At the PET-OMAD-S (machine-learned potential) level, As2Au2S3Se2Te in Cm shows a lowest Γ-point phonon frequency excluding acoustic modes (imaginary reported as negative) of 12.05 cm^-1.

At the PET-OMAD-S (machine-learned potential) level, Al2CS in R3m (-0.5% uniaxial strain along [1-100]) shows a lowest Γ-point phonon frequency excluding acoustic modes (imaginary reported as negative) of 141.6 cm^-1.

At the PBE level, BaPbTi2O6 in Pmm2 shows a lowest Γ-point phonon frequency excluding acoustic modes (imaginary reported as negative) of 68.44 cm^-1, an orientationally averaged electronic relative permittivity εr,∞ of 5.801 and a direction-averaged n(0) of 2.409.

At the rigid-ion Morse (force field) level, ZnSnO3 in R32 shows a lowest Γ-point phonon frequency excluding acoustic modes (imaginary reported as negative) of 113.9 cm^-1.

At the optB88-vdW level, N2TaTi in Imm2 shows a lowest Γ-point phonon frequency excluding acoustic modes (imaginary reported as negative) of 220.0 cm^-1.

According to PBEsol, CaFNSr in R3m (+1% biaxial strain parallel to (0001)) has a lowest Γ-point phonon frequency excluding acoustic modes (imaginary reported as negative) of 119.3 cm^-1, an orientationally averaged electronic relative permittivity εr,∞ of 4.628 and a direction-averaged n(0) of 2.151.

At the r2SCAN level, CdHg3S3Te in P3m1 shows a lowest Γ-point phonon frequency excluding acoustic modes (imaginary reported as negative) of 11.02 cm^-1.

At the MACE-MPA-0 (machine-learned potential) level, a 2D form of SeTeV (at the lattice parameters of MoSeTe) shows a lowest Γ-point phonon frequency excluding acoustic modes (imaginary reported as negative) of 95.61 cm^-1.

At the PBEsol level, a 2D form of InSbSe2Te (ε_biax = +2% in plane) shows a lowest Γ-point phonon frequency excluding acoustic modes (imaginary reported as negative) of 25.47 cm^-1.

At the PET-MAD-S 1.6 (machine-learned potential) level, a 2D form of carbon shows a lowest Γ-point phonon frequency excluding acoustic modes (imaginary reported as negative) of 816.0 cm^-1.

According to rVV10, SnPBr in P3m1 (at 2 GPa) has a lowest Γ-point phonon frequency excluding acoustic modes (imaginary reported as negative) of 49.86 cm^-1.

According to GFN1-xTB (tight binding), N4PbSi2 in Cc has a lowest Γ-point phonon frequency excluding acoustic modes (imaginary reported as negative) of 79.63 cm^-1.

At the MACE-MPA-0 (machine-learned potential) level, Ge5Si7 in Cm shows a lowest Γ-point phonon frequency excluding acoustic modes (imaginary reported as negative) of 78.44 cm^-1.

According to PBE, zinc monosulfide in P3m1 has a lowest Γ-point phonon frequency excluding acoustic modes (imaginary reported as negative) of 33.11 cm^-1, an orientationally averaged electronic relative permittivity εr,∞ of 5.934, a direction-averaged n(0) of 2.436 and a Δn (ne − no) of 0.006. Measurements on ZnS (phase not stated) find an electronic permittivity of 5.14 (298 K) and a refractive index of 2.3 (at 1000 nm). Measurements on ZnS (wurtzite, P63mc) find a size of the birefringence of 0.004 (single crystal, at 1400 nm).

According to PBEsol, Al2AsP in P3m1 has a lowest Γ-point phonon frequency excluding acoustic modes (imaginary reported as negative) of 59.73 cm^-1.

At the MACE-MPA-0 (machine-learned potential) level, CaLaO6Ta2 in Fm-3m shows a lowest Γ-point phonon frequency excluding acoustic modes (imaginary reported as negative) of -173.2 cm^-1.

According to rigid-ion Morse (force field), t-zirconium(IV) oxide (under uniaxial strain of -1.2% in the [001] direction) (remark: doubtful: this method may have relaxed the cell to another structure than the given one) has a lowest Γ-point phonon frequency excluding acoustic modes (imaginary reported as negative) of 444.4 cm^-1.

At the GFN1-xTB (tight binding) level, CGe3 in P21/m shows a lowest Γ-point phonon frequency excluding acoustic modes (imaginary reported as negative) of -711.1 cm^-1.

At the r2SCAN+D3(BJ)-ATM level, 2H-TaS2 in P63/mmc shows a lowest Γ-point phonon frequency excluding acoustic modes (imaginary reported as negative) of 19.24 cm^-1.

According to Stillinger-Weber (force field), CdHgSe2 in P3m1 (-4.5% biaxial strain in (11-20), no Poisson relaxation) has a lowest Γ-point phonon frequency excluding acoustic modes (imaginary reported as negative) of 58.64 cm^-1.

At the PBE level, Pb4SnTe6Zn in P-3m1 shows a lowest Γ-point phonon frequency excluding acoustic modes (imaginary reported as negative) of -27.60 cm^-1.

At the PBEsol level, GaAlAsSb in P3m1 shows a lowest Γ-point phonon frequency excluding acoustic modes (imaginary reported as negative) of 44.84 cm^-1.

At the SevenNet-l3i5+D3(BJ) (machine-learned potential) level, I2KNaO8 in R-3m shows a lowest Γ-point phonon frequency excluding acoustic modes (imaginary reported as negative) of 39.32 cm^-1.

According to PET-OMat-S (machine-learned potential), Cu6NiPt in P4/mmm has a lowest Γ-point phonon frequency excluding acoustic modes (imaginary reported as negative) of 101.5 cm^-1.

According to Stillinger-Weber (force field), CdHg2Se6Zn3 in Cm has a lowest Γ-point phonon frequency excluding acoustic modes (imaginary reported as negative) of 44.83 cm^-1.

According to PBEsol, Li5NaP2 in P3m1 (-2% biaxial strain parallel to (0001)) has a lowest Γ-point phonon frequency excluding acoustic modes (imaginary reported as negative) of 119.7 cm^-1, an orientationally averaged electronic relative permittivity εr,∞ of 6.929 and a direction-averaged n(0) of 2.632.

At the PBE+D3(BJ) level, CuAu-I ordered As2GaIn (under uniaxial strain of -1.5% in the [110] direction) shows a lowest Γ-point phonon frequency excluding acoustic modes (imaginary reported as negative) of 55.57 cm^-1.

At the PBE level, wurtzite MgO in P63mc shows a lowest Γ-point phonon frequency excluding acoustic modes (imaginary reported as negative) of 185.8 cm^-1 and an orientationally averaged electronic relative permittivity εr,∞ of 3.027. Experimentally, MgO (Fm-3m) has an electronic permittivity of 2.95 (table mostly at 300 K).

According to PET-OMat-S (machine-learned potential), Bi2GaTl in P3m1 has a lowest Γ-point phonon frequency excluding acoustic modes (imaginary reported as negative) of 18.29 cm^-1.

According to SevenNet-l3i5 (machine-learned potential), In4NSb3 in P-4m2 has a lowest Γ-point phonon frequency excluding acoustic modes (imaginary reported as negative) of 31.61 cm^-1.

According to PBE, MgSe2Zn in P63mc (+3.6% biaxial strain parallel to (0001)) has a lowest Γ-point phonon frequency excluding acoustic modes (imaginary reported as negative) of 42.14 cm^-1.

According to PBEsol, α-elemental thallium (-0.5% biaxial strain parallel to (0001)) (remark: doubtful: the k-mesh, or the interpolation on it, may be too coarse) has a lowest Γ-point phonon frequency excluding acoustic modes (imaginary reported as negative) of 31.27 cm^-1.